Simulation summary

ordered SnTe0.25Se0.75 (Pm-3m) by DFT (PBEsol) (remark: doubtful: the cell and its end members may not have kept one structure) -> energy of mixing from SnTe and SnSe in the Fm-3m structure 25.16 meV/atom